First-principles data

substrate-free HfO2 film 5 cation layers thick, cut parallel to the (101) plane of the tetragonal P42/nmc crystal, clean surfaces, biaxial strain ε = -1.5%, indices of the 3.6 × 3.6 × 5.2 Å bulk cell by r2SCAN+rVV10 (remark: not checked against measurements) → mean interplanar spacing of cation planes 1 and 2 over both film surfaces, indexed from each surface inwards 2.921 Å, mean interplanar spacing of cation planes 2 and 3 over both film surfaces, indexed from each surface inwards 2.977 Å
isolated slab with 7 metal-atom layers built from bulk P21/c Hf0.5Zr0.5O2 in the (101) orientation, bare, with alternating planes of hafnium and zirconium by r2SCAN+rVV10 (remark: not checked against measurements) → mean interplanar spacing of cation planes 1 and 2 over both film surfaces, indexed from each surface inwards 1.231 Å, mean interplanar spacing of cation planes 2 and 3 over both film surfaces, indexed from each surface inwards 1.976 Å, mean interplanar spacing of cation planes 3 and 4 over both film surfaces, indexed from each surface inwards 1.650 Å
substrate-free ZrO2 film 6 cation layers thick, cut parallel to the (001) plane of the tetragonal P42/nmc crystal, clean (1×2) slab, indexed to a 3.6 Å × 3.6 Å × 5.2 Å cell by r2SCAN+rVV10 (remark: not checked against measurements) → mean interplanar spacing of cation planes 1 and 2 over both film surfaces, indexed from each surface inwards 2.647 Å, mean interplanar spacing of cation planes 2 and 3 over both film surfaces, indexed from each surface inwards 2.628 Å, mean interplanar spacing of cation planes 3 and 4 over both film surfaces, indexed from each surface inwards 2.619 Å